First-principles data

| Crystal | Case | Method | Remark | Result |
|---|---|---|---|---|
| gaseous Cr(CO)4(N2) | name: tetracarbonyl(dinitrogen)chromium | ωB97M-V//ωB97X-D3(BJ) | a ground state's spin is unsure | cation energy change on optimisation from the neutral molecule's geometry -0.65 eV |
| gaseous Zr(NMe2)3(O2CH) | name: tris(dimethylamido)(formato)zirconium | ωB97M-V//ωB97X-D3(BJ) | - | cation energy change on optimisation from the neutral molecule's geometry -0.87 eV |
| gaseous Si(allyl)(OMe)3 | name: (allyl)trimethoxysilane | ωB97M-V//ωB97X-D3(BJ) | - | cation energy change on optimisation from the neutral molecule's geometry -0.80 eV |
| gaseous ScCp2Br | name: bromobis(cyclopentadienyl)scandium | ωB97M-V//ωB97X-D3(BJ) | - | cation energy change on optimisation from the neutral molecule's geometry -0.19 eV; energy change of the anion on relaxation from the neutral geometry -0.19 eV |
| gaseous Se(NEt2)(OH) | name: (diethylamido)(hydroxo)selenium | ωB97M-V//ωB97X-D3(BJ) | the ion is at best metastable | cation energy change on optimisation from the neutral molecule's geometry -0.89 eV |
| gaseous Sn(dmae)2 | name: bis(2-dimethylaminoethoxo)tin | ωB97M-V//ωB97X-D3(BJ) | - | cation energy change on optimisation from the neutral molecule's geometry -0.49 eV |
| gaseous SeMe(OtBu) | name: (tert-butoxo)(methyl)selenium | ωB97M-V//ωB97X-D3(BJ) | - | cation energy change on optimisation from the neutral molecule's geometry -0.50 eV |
| gaseous Cu(acac)(thf) | name: (acetylacetonato)(tetrahydrofuran)copper | ωB97M-V//ωB97X-D3(BJ) | - | cation energy change on optimisation from the neutral molecule's geometry -0.53 eV |